- NaPtB (No. 55): DFT (r2SCAN) solar absorption efficiency of a flat surface 59 %, plasmonic figure of merit −ε′/ε″ at 633 nm 0.00, power reflection coefficient at 633 nm 12 %, visible light transmittance of a film 10 nm thick 79 %